Formula & Space group & Case & Functional & Relative coherence contribution to the lattice thermal conductivity at 600 K (BTE, r2SCAN, one element's mass changed) [%] & Four-phonon contribution to the total scattering rate of heat-carrying phonons at 600 K with one element's mass modified (BTE, r2SCAN) [%] & Λ$_{50}$ at 600 K (phonon BTE, r2SCAN, mass of one element changed) [nm] & Lattice thermal conductivity along the a axis at 600 K from the Boltzmann transport equation in r2SCAN with the atomic mass of one element changed [W/m-K] & r2SCAN lattice thermal conductivity κ$_{lat}$ in the b direction at 600 K from the Boltzmann transport equation with one element's mass altered [W/m-K] & κ$_{ph}$ ∥ c (600 K, phonon BTE, DFT-r2SCAN, modified mass for one element) [W/m-K] \\
\hline
ordered Sr$_{0.25}$Ca$_{0.75}$O & Cmmm & temperature: 600, mass of: Sr, mass: 40.1 & Boltzmann equation in r²SCAN, with Sr's mass set to 40.1 & 11.84 & 17.9 & 14.5 & 5.29 & 5.69 & 5.76 \\